DFT results

r²SCAN predicts that Al5NiPdZr in I4mm has a states at the Fermi level per eV per atom of its element (Zr 4d) of 0.33, a states at the Fermi level per eV per atom of its element (Ni 3d) of 0.41, a states at the Fermi level per eV per atom of its element (Pd 4d) of 0.16 and a states at the Fermi level per eV per atom of its element (Al 3p) of 0.13.

r²SCAN predicts that CaLaCuAu in F-43m has a states at the Fermi level per eV per atom of its element (Ca 3d) of 0.43, a states at the Fermi level per eV per atom of its element (La 5d) of 1.13, a states at the Fermi level per eV per atom of its element (La 4f) of 0.14, a states at the Fermi level per eV per atom of its element (Cu 3d) of 0.094 and a states at the Fermi level per eV per atom of its element (Au 5d) of 0.067.

r²SCAN gives RhIr5Ga6 in Cmmm a states at the Fermi level per eV per atom of its element (Rh 4d) of 0.66, a states at the Fermi level per eV per atom of its element (Ir 5d) of 0.40, a states at the Fermi level per eV per atom of its element (Ga 4s) of 0.060 and a states at the Fermi level per eV per atom of its element (Ga 4p) of 0.10.

r²SCAN gives Sr4Ge3Si in Pmm2 a states at the Fermi level per eV per atom of its element (Sr 4d) of 0.30, a states at the Fermi level per eV per atom of its element (Ge 4s) of 0.028, a states at the Fermi level per eV per atom of its element (Ge 4p) of 0.15 and a states at the Fermi level per eV per atom of its element (Si 3p) of 0.13.

r²SCAN predicts that Al3Nb2Ti3 in Immm has a states at the Fermi level per eV per atom of its element (Ti 3d) of 0.92, a states at the Fermi level per eV per atom of its element (Nb 4d) of 0.74 and a states at the Fermi level per eV per atom of its element (Al 3p) of 0.18.

r²SCAN gives Co7Ir3 in C2/m a states at the Fermi level per eV per atom of its element (Co 3d) of 0.76 and a states at the Fermi level per eV per atom of its element (Ir 5d) of 0.71.

r²SCAN gives BaRh3Si2 in P6/mmm a states at the Fermi level per eV per atom of its element (Ba 5d) of 0.091, a states at the Fermi level per eV per atom of its element (Rh 4d) of 0.28 and a states at the Fermi level per eV per atom of its element (Si 3p) of 0.21.

r²SCAN predicts that Ni4Pt5 in I4/mmm has a states at the Fermi level per eV per atom of its element (Ni 3d) of 0.68 and a states at the Fermi level per eV per atom of its element (Pt 5d) of 0.49.

r²SCAN predicts that Y5Si4 in P41212 has a states at the Fermi level per eV per atom of its element (Y 4d) of 1.12 and a states at the Fermi level per eV per atom of its element (Si 3p) of 0.22.

r²SCAN gives MgPt3 in I4/mmm a states at the Fermi level per eV per atom of its element (Pt 5d) of 0.87.

r2SCAN+rVV10 predicts that Ba2AuP2 in C2/m has a states at the Fermi level per eV per atom of its element (Ba 5d) of 0.049, a states at the Fermi level per eV per atom of its element (Au 5d) of 0.008 and a states at the Fermi level per eV per atom of its element (P 3p) of 0.015.

r²SCAN gives Au2La3Rh in C2/m a states at the Fermi level per eV per atom of its element (La 5d) of 0.61, a states at the Fermi level per eV per atom of its element (La 4f) of 0.077, a states at the Fermi level per eV per atom of its element (Rh 4d) of 0.081 and a states at the Fermi level per eV per atom of its element (Au 5d) of 0.029.

r²SCAN gives Fe2Hf3Zr4 in P-1 a states at the Fermi level per eV per atom of its element (Hf 5d) of 0.83, a states at the Fermi level per eV per atom of its element (Zr 4d) of 0.91 and a states at the Fermi level per eV per atom of its element (Fe 3d) of 0.71.

r²SCAN gives As4GaLa2Pd3 in P-4m2 a states at the Fermi level per eV per atom of its element (La 5d) of 0.31, a states at the Fermi level per eV per atom of its element (La 4f) of 0.16, a states at the Fermi level per eV per atom of its element (Pd 4d) of 0.38, a states at the Fermi level per eV per atom of its element (Ga 4s) of 0.13, a states at the Fermi level per eV per atom of its element (Ga 4p) of 0.18 and a states at the Fermi level per eV per atom of its element (As 4s) of 0.060.

r2SCAN+rVV10 predicts that La4NPSe2 in P2/m has a states at the Fermi level per eV per atom of its element (La 5d) of 0.57, a states at the Fermi level per eV per atom of its element (La 4f) of 0.083, a states at the Fermi level per eV per atom of its element (P 3p) of 0.068, a states at the Fermi level per eV per atom of its element (N 2p) of 0.042 and a states at the Fermi level per eV per atom of its element (Se 4p) of 0.066.

r²SCAN gives Mg3Pt2Sn in Pmc21 a states at the Fermi level per eV per atom of its element (Pt 5d) of 0.16, a states at the Fermi level per eV per atom of its element (Sn 5s) of 0.073 and a states at the Fermi level per eV per atom of its element (Sn 5p) of 0.57.

r²SCAN gives CuGaNi in Cm a states at the Fermi level per eV per atom of its element (Ni 3d) of 0.60, a states at the Fermi level per eV per atom of its element (Cu 3d) of 0.12, a states at the Fermi level per eV per atom of its element (Ga 4s) of 0.058 and a states at the Fermi level per eV per atom of its element (Ga 4p) of 0.33.

r²SCAN gives YCuZnGa2 in I-4m2 a states at the Fermi level per eV per atom of its element (Y 4d) of 0.65, a states at the Fermi level per eV per atom of its element (Cu 3d) of 0.10, a states at the Fermi level per eV per atom of its element (Zn 3d) of 0.013, a states at the Fermi level per eV per atom of its element (Ga 4s) of 0.036 and a states at the Fermi level per eV per atom of its element (Ga 4p) of 0.29.

r²SCAN predicts that ordered MgIn0.25Ga3.75 in P4/mmm has a states at the Fermi level per eV per atom of its element (In 5s) of 0.11, a states at the Fermi level per eV per atom of its element (In 5p) of 0.19, a states at the Fermi level per eV per atom of its element (Ga 4s) of 0.10 and a states at the Fermi level per eV per atom of its element (Ga 4p) of 0.26.

r²SCAN predicts that Ge3La2O2Y4 in I4/mmm has a states at the Fermi level per eV per atom of its element (La 5d) of 0.65, a states at the Fermi level per eV per atom of its element (La 4f) of 0.083, a states at the Fermi level per eV per atom of its element (Y 4d) of 0.62, a states at the Fermi level per eV per atom of its element (Ge 4s) of 0.005, a states at the Fermi level per eV per atom of its element (Ge 4p) of 0.18 and a states at the Fermi level per eV per atom of its element (O 2p) of 0.026.

r²SCAN gives La2Pd9Zr in P4/mmm a states at the Fermi level per eV per atom of its element (La 5d) of 0.31, a states at the Fermi level per eV per atom of its element (La 4f) of 0.033, a states at the Fermi level per eV per atom of its element (Zr 4d) of 0.40 and a states at the Fermi level per eV per atom of its element (Pd 4d) of 0.041.

r²SCAN gives Ni4Pt5Ag in P4/mmm a states at the Fermi level per eV per atom of its element (Ni 3d) of 1.18, a states at the Fermi level per eV per atom of its element (Pt 5d) of 0.52 and a states at the Fermi level per eV per atom of its element (Ag 4d) of 0.093.

r2SCAN+rVV10 gives Po2SSb2 in R-3m a states at the Fermi level per eV per atom of its element (Sb 5s) of 0.00, a states at the Fermi level per eV per atom of its element (Sb 5p) of 0.001, a states at the Fermi level per eV per atom of its element (Po 6p) of 0.001 and a states at the Fermi level per eV per atom of its element (S 3p) of 0.001.

r²SCAN gives PdAu in Pmma a states at the Fermi level per eV per atom of its element (Pd 4d) of 0.82 and a states at the Fermi level per eV per atom of its element (Au 5d) of 0.14.

r²SCAN gives La2CuZn3Al4 in P-4m2 a states at the Fermi level per eV per atom of its element (La 5d) of 0.73, a states at the Fermi level per eV per atom of its element (La 4f) of 0.070, a states at the Fermi level per eV per atom of its element (Cu 3d) of 0.11, a states at the Fermi level per eV per atom of its element (Zn 3d) of 0.013 and a states at the Fermi level per eV per atom of its element (Al 3p) of 0.31.

r²SCAN predicts that Pr2Re3Si5 in P4/mnc has a states at the Fermi level per eV per atom of its element (Pr 5d) of 0.37, a states at the Fermi level per eV per atom of its element (Re 5d) of 0.68 and a states at the Fermi level per eV per atom of its element (Si 3p) of 0.12.

r²SCAN predicts that ScHfPtZn in F-43m has a states at the Fermi level per eV per atom of its element (Sc 3d) of 0.98, a states at the Fermi level per eV per atom of its element (Hf 5d) of 1.26, a states at the Fermi level per eV per atom of its element (Pt 5d) of 0.40 and a states at the Fermi level per eV per atom of its element (Zn 3d) of 0.014.

r²SCAN gives CuIr2Y2 in Immm a states at the Fermi level per eV per atom of its element (Y 4d) of 0.42, a states at the Fermi level per eV per atom of its element (Ir 5d) of 0.54 and a states at the Fermi level per eV per atom of its element (Cu 3d) of 0.22.

r²SCAN predicts that FeNiTa in Imma has a states at the Fermi level per eV per atom of its element (Ta 5d) of 1.36, a states at the Fermi level per eV per atom of its element (Fe 3d) of 0.86 and a states at the Fermi level per eV per atom of its element (Ni 3d) of 0.99.

r²SCAN predicts that As4HfNi2Pd2Ti2 in Pm has a states at the Fermi level per eV per atom of its element (Hf 5d) of 0.24, a states at the Fermi level per eV per atom of its element (Ti 3d) of 0.44, a states at the Fermi level per eV per atom of its element (Ni 3d) of 0.19, a states at the Fermi level per eV per atom of its element (Pd 4d) of 0.073, a states at the Fermi level per eV per atom of its element (As 4s) of 0.005 and a states at the Fermi level per eV per atom of its element (As 4p) of 0.063.

r²SCAN predicts that LaNi4Sn2 in I4/mcm has a states at the Fermi level per eV per atom of its element (La 5d) of 0.60, a states at the Fermi level per eV per atom of its element (La 4f) of 0.051, a states at the Fermi level per eV per atom of its element (Ni 3d) of 0.55, a states at the Fermi level per eV per atom of its element (Sn 5s) of 0.034 and a states at the Fermi level per eV per atom of its element (Sn 5p) of 0.34.

r2SCAN+rVV10 predicts that K3Po2S in P-62m has a states at the Fermi level per eV per atom of its element (Po 6p) of 1.19 and a states at the Fermi level per eV per atom of its element (S 3p) of 0.021.